DFT results

According to GGA-PBEsol, CdNaBO₃ (space group C2/c, #15) (keeping the NaMgBO₃ lattice) has a reciprocal of the direction-averaged inverse hole effective mass of 1.305 m0.
At the GGA-PBEsol level, Ti3GeO8 (space group Pm) (+2% uniaxial strain along [010]) shows a reciprocal of the direction-averaged inverse hole effective mass of 2.095 m0, an energy relative to the unstrained structure of 2.238 meV/atom and an axial stress under uniaxial loading (tensile positive) of 2.610 GPa.
At the GGA-PBE level, monoclinic indium digermanate shows a reciprocal of the direction-averaged inverse hole effective mass of 1.206 m0.
According to DFT-LDA, chalcopyrite LiInSe2 (space group I-42d) has a reciprocal of the direction-averaged inverse hole effective mass of 0.408 m0.
At the GGA-PBEsol level, AlScLa₂O₆ (space group P-6m2, #187) shows a reciprocal of the direction-averaged inverse hole effective mass of 2.101 m0.
According to GGA-PBEsol, ZrO₂ (zirconium(IV) oxide) (space group P4₂/nmc, #137) (remark: doubtful) has a reciprocal of the direction-averaged inverse hole effective mass of 1.545 m0.
According to LAK, TiO₂ (titanium(IV) oxide) (space group Fm-3m, #225) (keeping the ZrO₂ lattice) has a reciprocal of the direction-averaged inverse hole effective mass of 0.583 m0. Experimentally, unstrained TiO2 (anatase, I41/amd) has a hole mass of 0.8 m_e.
According to r²SCAN, TaNbO5 (space group P2/m) (+1% biaxial strain in the (100) plane) has a reciprocal of the direction-averaged inverse hole effective mass of 1.762 m0, an energy relative to the unstrained structure of 2.382 meV/atom and an average in-plane normal stress (+ tensile, − compressive) of 3.393 GPa.